Computed values

| Formula | Space group | Case | Functional | Result |
|---|---|---|---|---|
| silicon carbide | P3m1, #156 | N_{C} (site 1 of 5), site fraction 1/20 | DFT (r2SCAN) | substitution energy 0.0 eV |
| tantalum niobium nitride TaNbN2 | Imm2, #44 | (100) surface plane, slab thickness = 8.9 Å | DFT (PBE) | E_surf 3.0 J m⁻² |
| La2AlGaO6 | R-3 | - | DFT (PBE) | energy relative to the composition-weighted average of LaGaO3 and LaAlO3 in their R-3c forms 4.178 meV/atom |
| Cd2HgZn2S5 | R3m | Cu substituting for Zn (site 2 of 2), 1 in 8 | DFT (r2SCAN) | total spin moment per cell 0.989 Bohr magnetons; largest on-site spin moment 0.384 Bohr magnetons |